Computed values

DFT-PBEsol predicts that Ru2CuAl6 (space group C2/c) (-1.5% uniaxial strain along [010], other dimensions held) has an electronic DOS in a window of about ±0.4 eV centered on the Fermi energy of 0.466 states/eV per atom, an elastic strain energy of 1.846 meV per atom and a σ (uniaxial, tension positive) of -2.358 GPa.
rev-vdW-DF2 gives NbSn3S3Se5 (space group No. 156) (at p = 1 GPa) an electronic DOS in a window of about ±0.4 eV centered on the Fermi energy of 0.493 states/eV per atom.
DFT-PBEsol gives AgMnTiS4 (space group No. 74) an electronic DOS in a window of about ±0.4 eV centered on the Fermi energy of 0.495 states/eV per atom, an isotropic shear modulus μ (Hill approximation) of 21.64 GPa, a Hill Young's modulus EH of 59.39 GPa, a largest single-site spin moment (m_max) of 3.005 μB, a νH of 0.372 and a vL (polycrystal) of 4.916 km s⁻¹.
v2-sregTM gives Ba2Mg6Si2Ge (space group No. 8) an electronic DOS in a window of about ±0.4 eV centered on the Fermi energy of 0.386 states/eV per atom.
DFT-r2SCAN predicts that LaIrSi (space group No. 198) (at p = 0.5 GPa) has an electronic DOS in a window of about ±0.4 eV centered on the Fermi energy of 0.355 states/eV per atom.
BEEF-vdW predicts that CrAu5 (space group No. 12) (-2% uniaxial strain parallel to [001]) has an electronic DOS in a window of about ±0.4 eV centered on the Fermi energy of 0.390 states/eV per atom and a largest single-site spin moment (m_max) of 3.681 μB.
SG4 predicts that Ni3AgCu4In4 (space group No. 156) has an electronic DOS in a window of about ±0.4 eV centered on the Fermi energy of 0.459 states/eV per atom.
DFT-HSE06 gives BaSr2CaMg4Co4Ga8 (space group I4/mmm) an electronic DOS in a window of about ±0.4 eV centered on the Fermi energy of 0.425 states/eV per atom.
v2-sregTM predicts that As8Te3 (space group No. 166) (at p = 0.5 GPa) (remark: doubtful: the k-mesh, or the interpolation on it, may be too coarse) has an electronic DOS in a window of about ±0.4 eV centered on the Fermi energy of 0.197 states/eV per atom.
DFT-r2SCAN predicts that B2Al5As4Bi3 (space group R3m) (at 4 GPa) has an electronic DOS in a window of about ±0.4 eV centered on the Fermi energy of 0.122 states/eV per atom.
DFT-PBEsol predicts that Nb2TiCrN4 (space group No. 74) has an electronic DOS in a window of about ±0.4 eV centered on the Fermi energy of 0.561 states/eV per atom, a spin polarisation near the Fermi level of 21.08 % and a largest single-site spin moment (m_max) of 2.128 μB.
HISS gives Ti2Co3Ge (space group No. 194) an electronic DOS in a window of about ±0.4 eV centered on the Fermi energy of 0.536 states/eV per atom.